Simulation summary

NaCaMgFeSi4O12 (C2) | r²SCAN+U | average Bader charge of Na 0.89 e | average Bader charge of Ca 1.63 e | average Bader charge of Mg 1.77 e | average Bader charge of Fe 2.01 e | average Bader charge of Si 3.32 e | average Bader charge of O -1.63 e
MoPt6Al (P4/mmm) | DFT-r2SCAN | average Bader charge of Mo 1.28 e | average Bader charge of Pt -0.56 e | average Bader charge of Al 2.10 e
C12H18Fe3N4O18 (P-1) | r²SCAN+U+rVV10 | average Bader charge of N -1.31 e | average Bader charge of H 0.57 e | average Bader charge of Fe 1.55 e | average Bader charge of C 1.09 e | average Bader charge of O -1.27 e
Al2W3O12 (Pbcn) | DFT-r2SCAN | average Bader charge of Al 2.62 e | average Bader charge of W 3.03 e | average Bader charge of O -1.19 e
CsK2UF8 (I4/mmm) | r²SCAN+U | average Bader charge of Cs 0.94 e | average Bader charge of K 0.91 e | average Bader charge of U 3.19 e | average Bader charge of F -0.74 e
CoRu2Al3 (P4/mmm) | DFT-r2SCAN | average Bader charge of Co -1.64 e | average Bader charge of Ru -2.20 e | average Bader charge of Al 2.02 e
EuYCuSeS2 (Cmcm) | DFT-r2SCAN | average Bader charge of Eu 1.51 e | average Bader charge of Y 1.97 e | average Bader charge of Cu 0.33 e | average Bader charge of Se -1.20 e | average Bader charge of S -1.30 e
LaFe2B6 (Immm) | DFT-r2SCAN | average Bader charge of La 1.51 e | average Bader charge of Fe 0.56 e | average Bader charge of B -0.44 e
Ba5Cr3O13 (P21) | r²SCAN+U | average Bader charge of Ba 1.62 e | average Bader charge of Cr 2.10 e | average Bader charge of O -1.11 e
CrNi9In2 (P4/mmm) | DFT-r2SCAN | average Bader charge of Cr 0.86 e | average Bader charge of Ni -0.21 e | average Bader charge of In 0.53 e
NiRh4Ir7 (P-1) | DFT-r2SCAN | average Bader charge of Ni 0.41 e | average Bader charge of Rh 0.07 e | average Bader charge of Ir -0.10 e
C8H28Cu2N12O6S6 (P-1) | r²SCAN+rVV10 | average Bader charge of Cu 0.49 e | average Bader charge of C 1.22 e | average Bader charge of O -1.26 e | average Bader charge of N -1.32 e | average Bader charge of H 0.50 e | average Bader charge of S -0.22 e
C10H11Br3N4NiO (P-1) | r²SCAN+rVV10 | average Bader charge of Ni 1.18 e | average Bader charge of C 0.40 e | average Bader charge of O -1.22 e | average Bader charge of N -1.30 e | average Bader charge of H 0.22 e | average Bader charge of Br -0.43 e
Ba3AgSn3 (C2/m) | DFT-r2SCAN | average Bader charge of Ba 1.23 e | average Bader charge of Ag -0.56 e | average Bader charge of Sn -1.04 e
MgCrB14 (Imma) | DFT-r2SCAN | average Bader charge of Mg 1.71 e | average Bader charge of Cr 1.15 e | average Bader charge of B -0.20 e
Hf6CoP2 (P-62m) | DFT-r2SCAN | average Bader charge of Hf 1.01 e | average Bader charge of Co -2.07 e | average Bader charge of P -1.98 e
YMn2Ga2C (P4/mmm) | DFT-r2SCAN | average Bader charge of Y 1.70 e | average Bader charge of Mn 0.63 e | average Bader charge of Ga -0.73 e | average Bader charge of C -1.50 e
La7ReCl12 (R-3) | r²SCAN+rVV10 | average Bader charge of La 1.67 e | average Bader charge of Re -2.35 e | average Bader charge of Cl -0.78 e
Ag6Au5Bi (Cmmm) | DFT-r2SCAN | average Bader charge of Ag 0.17 e | average Bader charge of Au -0.28 e | average Bader charge of Bi 0.41 e
Cs4Cu2BiAs (Amm2) | r²SCAN+rVV10 | average Bader charge of Cs 0.68 e | average Bader charge of Cu -0.20 e | average Bader charge of Bi -1.13 e | average Bader charge of As -1.19 e
NbCo4Ni (F-43m) | DFT-r2SCAN | average Bader charge of Nb 1.21 e | average Bader charge of Co -0.25 e | average Bader charge of Ni -0.22 e
MgZnSnF6 (P312) | DFT-r2SCAN | average Bader charge of Mg 1.79 e | average Bader charge of Zn 1.51 e | average Bader charge of Sn 1.71 e | average Bader charge of F -0.83 e
KSbS2 (C2/c) | r²SCAN+rVV10 | average Bader charge of K 0.82 e | average Bader charge of Sb 1.20 e | average Bader charge of S -1.01 e
La5AgGa4 (P4/mmm) | DFT-r2SCAN | average Bader charge of La 1.21 e | average Bader charge of Ag -1.12 e | average Bader charge of Ga -1.23 e
neptunium trioxide (I4/mcm) | r²SCAN+U | average Bader charge of Np 2.93 e | average Bader charge of O -0.98 e
CsGa2PaBr8 (P-1) | r²SCAN+rVV10 | average Bader charge of Cs 0.87 e | average Bader charge of Ga 0.65 e | average Bader charge of Pa 2.42 e | average Bader charge of Br -0.57 e
Ag2MnInS4 (I-4) | DFT-r2SCAN | average Bader charge of Ag 0.47 e | average Bader charge of Mn 1.25 e | average Bader charge of In 1.34 e | average Bader charge of S -0.88 e
Co3GeSe5 (P2/m) | DFT-r2SCAN | average Bader charge of Co 0.39 e | average Bader charge of Ge 0.37 e | average Bader charge of Se -0.31 e
TiV2Al4 (I4/mmm) | DFT-r2SCAN | average Bader charge of Ti 1.19 e | average Bader charge of V 0.21 e | average Bader charge of Al -0.40 e
Ca5LaZn6 (Cmmm) | DFT-r2SCAN | average Bader charge of Ca 1.29 e | average Bader charge of La 1.12 e | average Bader charge of Zn -1.26 e
PdIrTe6 (R-3) | r²SCAN+rVV10 | average Bader charge of Pd -0.20 e | average Bader charge of Ir -0.44 e | average Bader charge of Te 0.11 e
La2NiC4 (Ibam) | DFT-r2SCAN | average Bader charge of La 1.71 e | average Bader charge of Ni 0.35 e | average Bader charge of C -0.95 e